{"formula": "Cu5Al2Si(100)", "sg": "No. 139", "case": "5.6 Å thin film", "xc": "MACE-MPA-0 (machine-learned potential)", "surface energy σ [J/m2]": 1.1}
{"formula": "MnBi2GeS6", "sg": "No. 146", "case": "Sb_Bi defect (site 1 of 2), 1 out of 6", "xc": "PBEsol", "remark": "not the ground state", "total magnetization of the cell [μ_B]": 9, "maximum spin magnetic moment on a single atom [μ_B]": 2.725}
{"formula": "TaNbPt14", "sg": "No. 123", "case": "neutral Ta_Pt defect (site 4 of 5), 32-atom cell, chemical potentials of the pure elements", "xc": "OFR2", "remark": "doubtful: it includes the strain energy of another functional's geometry", "defect formation energy [eV]": -0.5}
{"formula": "Ti2Rh3Cu", "case": "(10-10) thin film, ~7 Å thick ({211} of the parent cubic lattice), outermost Cu replaced by Mn", "xc": "PBEsol", "net magnetic moment μ [μB/atom]": 0.3}